Computed values

Crystal; Space group; observed; Method; Remark; Total magnetic moment per atom [μB per atom]
tau-Ni21Hf2B6; -; -; DFT-r2SCAN; -; 0.00
ReCrSr2O6 double perovskite; I4/m, no. 87; saturation moment per atom = 0.086 μB (double perovskite, 4.2 K, at 5 T, 76.7% B-site order); DFT-r2SCAN; -; 0.10
PtLi2O2; C2/m, no. 12; -; DFT-r2SCAN; -; 0.00
BiNa2Cs; P6_3/mmc, no. 194; -; r2SCAN+rVV10; -; 0.00
Al3Pt2NiSc3; P-62m, no. 189; -; DFT-r2SCAN; -; 0.00
Mo7Ta4B8; Immm, no. 71; -; DFT-PBE; -; 0.00
PaKO3; Fd-3m, no. 227; -; DFT-r2SCAN; -; 0.00
Gd3Ca4At17; C2/m, no. 12; -; DFT-r2SCAN; the magnetic order is undecided; 0.29
GaLu3O6; P2_1/c, no. 14; -; DFT-PBE; -; 0.00
Ga3Al2As5; C2; -; DFT-r2SCAN; -; 0.00
HfLuC; P3m1, no. 156; -; DFT-r2SCAN; -; 0.18
Tl3ReO2C4N4; P-1, no. 2; -; DFT-r2SCAN; -; 0.00
V2NiS4; C2/m, no. 12; -; DFT-r2SCAN; -; 0.29
VCoO3; Cmcm, no. 63; -; r2SCAN+U; -; 0.80
CsMo3Se3; P63/m; -; DFT-r2SCAN; -; 0.00
Hf2NaN3; Cmc2_1, no. 36; -; DFT-r2SCAN; -; 0.00
LiIO3; R-3, no. 148; -; r2SCAN+rVV10; -; 0.00
Cu2La; P6/mmm, no. 191; -; DFT-r2SCAN; -; 0.00
Cu4Pt4Pd3; R-3m, no. 166; -; DFT-r2SCAN; the magnetic order is undecided; 0.07
AgMg5; I4/mcm, no. 140; -; DFT-r2SCAN; -; 0.00
SnGd2I2; P-3m1, no. 164; -; r2SCAN+rVV10; -; 0.00
La2Tl3Br15; R32, no. 155; -; DFT-r2SCAN; -; 0.00
Na5Hg2; Ibam; -; DFT-PBE; -; 0.00
HBO2; Pna2_1, no. 33; -; DFT-r2SCAN; -; 0.00